First-principles data

Within r2SCAN+SOC, a neutral Sn vacancy defect (Vac_{Sn}) (site 1 of 3) in Sn4Ir3RhCa2 in P-4m2 (30-atom host supercell, chemical potentials taken from the elemental phases) (remark: doubtful: it includes the strain energy of another functional's geometry) is found to have a ΔE_f of 2.53 eV.

A neutral Te antisite on the Bi site (Te_{Bi}) (site 1 of 3) in Ge2Bi3SbTe8 in P1 (28-atom host supercell, chemical potentials taken from the elemental phases) was studied in vdW-DF-cx (remark: doubtful: it includes the strain energy of another functional's geometry), where its ΔE_f equals 1.25 eV.

A neutral Cl vacancy defect (Vac_{Cl}) in CoCNO2H5Cl2 in C2/c (48-atom host supercell, chemical potentials taken from the elemental phases) was studied in hybrid DFT (HSE06) (remark: doubtful: it includes the strain energy of another functional's geometry), where its ΔE_f equals 3.41 eV.

A neutral Mg antisite on the Zn site (Mg_{Zn}) (site 2 of 7) in Zn7MgS7Te in P1 (32-atom host supercell, chemical potentials taken from the elemental phases) was studied in r2SCAN-L (remark: doubtful: it includes the strain energy of another functional's geometry), where its ΔE_f equals -1.18 eV.

A neutral C vacancy (site 2 of 4) in HfTi5C3 in C2/m (36-atom cell, from the pure elements) was studied in SevenNet-0 (machine-learned potential), where its ΔE_f equals 2.35 eV.

A neutral Au antisite on the Cr site (Au_{Cr}) in Cr4InAuS8 in F-43m (28-atom host supercell, chemical potentials taken from the elemental phases) was studied in hybrid DFT (HSE06) (remark: doubtful: it includes the strain energy of another functional's geometry), where its ΔE_f equals 4.12 eV.

Within r2SCAN+rVV10, a neutral S vacancy (site 1 of 8) in TiSn3S8 in P3m1 (48-atom cell, from the pure elements) is found to have a ΔE_f of 2.34 eV.

A neutral Ni vacancy defect (Vac_{Ni}) (site 4 of 5) in Ni14MoGe in P4/mmm (32-atom host supercell, chemical potentials taken from the elemental phases) was studied in PET-OMat-S (machine-learned potential), where its ΔE_f equals 1.22 eV.

Within MACE-MPA-0 (machine-learned potential), a neutral Pd vacancy (next to 8 Pd and 4 Pt) in Pt2Pd3 in I4/mmm (25-atom cell, Pd-rich) is found to have a ΔE_f of 1.21 eV.

A neutral Ga vacancy in GaSb in R-3m (28-atom cell, Ga-rich) was studied in DFT (PBEsol), where its ΔE_f equals 1.64 eV.

A neutral Cu vacancy defect (Vac_{Cu}) (site 2 of 3) in In2Cu9Zr in R-3m (36-atom host supercell, chemical potentials taken from the elemental phases) was studied in WC (remark: doubtful: it includes the strain energy of another functional's geometry), where its ΔE_f equals 1.54 eV.

Within DFT (PBEsol), a neutral La vacancy defect (Vac_{La}) in PtLaAs in P63/mmc (24-atom host supercell, chemical potentials taken from the elemental phases) is found to have a ΔE_f of 4.86 eV.